DFT results

Task: estimate the DFT (r2SCAN) result for IrPd3B2 (space group C2/m) (remark: metallic, and in good metals electrons carry most of the heat).
Answer: bulk/shear modulus ratio 3.80, longitudinal speed of sound 4.78 km s⁻¹, sound velocity v$_{T}$ (shear mode) 2.11 km s⁻¹, average speed of sound 2.38 km s⁻¹, Debye temperature θ$_{D}$ 304 K and minimum lattice thermal conductivity κ$_{min}$ 0.92 W m⁻¹ K⁻¹

Q: What does DFT (r2SCAN) give for intermetallic BaAg$_{2}$ZnIn (space group Imm2)?
A: The absorptive part of the interband relative permittivity at 3 eV is 4.9 and the absorptive part of the interband relative permittivity at 5 eV is 4.9.

Task: estimate the r2SCAN+U result for nickel protactinium fluoride (NiPaF$_{6}$) (space group Fm-3m).
Answer: minimum Ni–F interatomic distance 2.00 angstrom and minimum Pa–F interatomic distance 2.20 angstrom

Q: What does r2SCAN+rVV10 give for La₇RhCl₁₂ (space group R3̄)?
A: The average volume per atom is 33.5 Å³ per atom.

Q: What does DFT (r2SCAN) give for gamma-yttrium disilicate (space group P2$_{1}$/c)?
A: The n-type DOS effective mass is 0.55 mₑ, the N$_{C}$ (300 K) is 1e+19 cm^-3, the E$_{CB2}$ − E$_{CB1}$ is 0.69 eV, the effective mass (holes) is 3.2 mₑ, the hole density-of-states effective mass is 3.1 mₑ and the valence-band effective DOS at 300 K is 1.4e+20 cm^-3.

Q: What does r2SCAN+rVV10 give for strontium tin selenide (SrSnSe$_{2}$) (space group Pmc2$_{1}$)?
A: The E above hull is 17 meV per atom, the cohesion energy is 4.12 eV per atom, the ρ$_{calc}$ is 5.44 g/cm3 and the ΔE$_{f}$ with SOC is -1.412 eV per atom.

Q: What does DFT (r2SCAN) give for Bi$_{2}$La$_{2}$OS$_{4}$F (space group P-4m2)?
A: The bare plasma frequency ω$_{pl}$ is 4.41 eV, the root-mean-square Fermi velocity is 7.84 ×10⁵ m/s, the product of electrical resistivity ρ and carrier mean free path λ is 21.2 ×10⁻¹⁶ Ω m², the minimum plasma energy ħω_p is 0.15 eV, the ħω_p (max) is 5.40 eV and the resistivity–mean free path product along the best axis is 14.1 ×10⁻¹⁶ Ω m².

Q: What does DFT (r2SCAN) give for MgCs$_{2}$HF$_{3}$ (space group Immm)?
A: The mean Bader effective charge Q$_{B}$ of Cs is 0.87 e, the mean Bader effective charge Q$_{B}$ of Mg is 1.76 e, the mean Bader effective charge Q$_{B}$ of H is -0.78 e and the mean Bader effective charge Q$_{B}$ of F is -0.91 e.

Q: What does r2SCAN+U shifted to the HSE06 gap give for lithium chromium vanadium oxide (Li$_{4}$Cr$_{3}$VO$_{8}$) (space group P2/m)?
A: The absorption threshold for vertical transitions at α = 1 μm⁻¹ is 4.01 eV, the theoretical absorption edge offset above E$_{g}$ is 0.89 eV, the absorption threshold for vertical transitions at α = 10 μm⁻¹ is 5.04 eV, the direct absorption coefficient at 589 nm is 0.00 per μm and the ideal PCE at 0.5 μm absorber thickness (direct transitions only) is 0.3 %.

Q: What does DFT (r2SCAN) give for intermetallic Y$_{4}$Ru$_{2}$In$_{5}$ (space group P2/m)?
A: The minimum Y–Ru interatomic distance is 2.76 angstrom, the minimum Ru–In interatomic distance is 2.82 angstrom and the minimum In–In interatomic distance is 2.98 angstrom.

Q: What does r2SCAN+U+rVV10 give for Ag3MnCl7 (space group Cm)?
A: The Fermi-level density of states is 0.43 per eV per atom.

Task: estimate the DFT (r2SCAN) result for intermetallic SrCaGa$_{3}$ (space group Cmcm).
Answer: magnitude of the Ca quadrupole coupling constant 0.789 MHz and highest nuclear quadrupole resonance frequency of calcium 0.167 MHz